compound, space group, case, functional, remark, result
TbFe2Al, P-3m1, -, r²SCAN, -, ΔEf -0.2 eV/atom
Ag2ZnGeS4, I-42m, -, r2SCAN+rVV10, -, bulk modulus B0 70 GPa
BeSiO3, P21, -, r2SCAN+rVV10, -, net magnetic moment μ 0.0 μB/atom
Ag2CdSnSe2S2, "C2, #5", substitutional P impurity at the S site, "r2SCAN+rVV10, against HSE06's band edges", -, deepest defect level measured from the nearest band edge 0.19 eV; donor level below the CBM 0.88 eV; acceptor ionisation energy (EA − EV) 0.83 eV; classical barrier for nonradiative carrier capture 0.61 eV; acceptor PL peak energy 0.65 eV
BaCd2O3, Pmmn, "neutral Cd vacancy, Cd-rich", r²SCAN, -, E_form 4.0 eV
Bi2O2(SO4), "C2/c, #15", (10-1)-oriented surface, r²SCAN, -, ionisation energy 6.1 eV
Hf7TiO16, "P-1, #2", -, "HSE06, of the electrons alone, at long wavelengths", -, n_max − n_min 0.075; RI 2.109
RbSmO2, "R-3m, #166", -, HSE, 4f levels left out, theoretical band-gap energy 4.9 eV